Simulation summary

With MS1, we obtain for Mo substituting for Y in tetragonal YC2 (I4/mmm) (1 in 16) a D(E) averaged from about 0.4 eV below to about 0.4 eV above E_F of 0.242 states/eV per atom.

With HSE06, we obtain for a neutral S vacancy (site 4 of 4) in Y5S7 (C2/m) (36-atom cell) a D(E) averaged from about 0.4 eV below to about 0.4 eV above E_F of 0.147 states/eV per atom.

Calculations on a neutral Mg vacancy (next to 12 Mg) in GaZnMg14 (P-6m2, hexagonal) (supercell size: 48 atoms) with HSE06 (remark: doubtful) yield a D(E) averaged from about 0.4 eV below to about 0.4 eV above E_F of 0.312 states/eV per atom.

Calculations on Fe3Pd2Ni2 (P-1) with HSE03 (remark: doubtful: the cells may be in different spin or electronic states, so their differences needn't come from the stated change) yield a D(E) averaged from about 0.4 eV below to about 0.4 eV above E_F of 0.447 states/eV per atom, a near-E_F spin polarization of -51.76 % and a largest local magnetic moment (spin contribution) of 3.338 Bohr magnetons.

Calculations on Bi on the Ge site (next to 5 Ge, 2 Nb and 3 Ta) in Nb2TaGe6 (C222, orthorhombic) (4.17% Bi substitution) with HSE06 yield a D(E) averaged from about 0.4 eV below to about 0.4 eV above E_F of 0.283 states/eV per atom.

Calculations on RhW3B3 (Cmcm, orthorhombic) with LDA yield a D(E) averaged from about 0.4 eV below to about 0.4 eV above E_F of 0.415 states/eV per atom.

Calculations on vanadium on the Ti site in Mo3TiSi2C6 (P3m1, trigonal) (1 of 4 replaced) with PBEsol yield a D(E) averaged from about 0.4 eV below to about 0.4 eV above E_F of 0.444 states/eV per atom.

With PBEsol, we obtain for As on the Ge site (site 1 of 5) in Sn3Si3CGe5 (Cm, monoclinic) (1 of 15 replaced) a D(E) averaged from about 0.4 eV below to about 0.4 eV above E_F of 0.156 states/eV per atom.

With HSE12s, we obtain for ZrTi3Ta6Si8 (P1) a D(E) averaged from about 0.4 eV below to about 0.4 eV above E_F of 0.310 states/eV per atom and a formation energy referenced to the P21/c phases of Ti2Ta3Si4 and Zr2Ta3Si4 of 3.134 meV atom⁻¹.

Calculations on Sr5Si2As (I4/mcm, tetragonal) with r²SCAN yield a D(E) averaged from about 0.4 eV below to about 0.4 eV above E_F of 0.307 states/eV per atom.

Calculations on AlIrTa (P-62m, hexagonal) with PBEsol yield a D(E) averaged from about 0.4 eV below to about 0.4 eV above E_F of 0.423 states/eV per atom.

Calculations on P on the O site in cubic perovskite FeSrO3 (1 of 24 replaced) with HSE06 yield a D(E) averaged from about 0.4 eV below to about 0.4 eV above E_F of 0.051 states/eV per atom, a total magnetization of the cell of 35.63 Bohr magnetons and a largest local magnetic moment (spin contribution) of 4.071 Bohr magnetons.

With AM05, we obtain for Cd on the Cu site (next to 8 Al and 3 Ni) in Al9Cu4Ni2 (P-3m1, trigonal) (1 of 12 replaced) a D(E) averaged from about 0.4 eV below to about 0.4 eV above E_F of 0.238 states/eV per atom.

Calculations on a neutral S vacancy (next to 3 Ni and 1 S) in Ni3CuS8 (R-3) (24-atom cell) with mBEEF yield a D(E) averaged from about 0.4 eV below to about 0.4 eV above E_F of 0.562 states/eV per atom.

Calculations on Cd on the Al site (12-fold site) in Al4CoMn3 (P4/mmm, tetragonal) (1 of 16 replaced) with PBEsol yield a D(E) averaged from about 0.4 eV below to about 0.4 eV above E_F of 0.545 states/eV per atom, a near-E_F spin polarization of -29.73 %, a total magnetization of the cell of 27.43 Bohr magnetons and a largest local magnetic moment (spin contribution) of 2.409 Bohr magnetons.

Calculations on As on the N site in MoN (P3m1, trigonal) (1 of 18 replaced) with vdW-DF3-opt2 yield a D(E) averaged from about 0.4 eV below to about 0.4 eV above E_F of 0.534 states/eV per atom.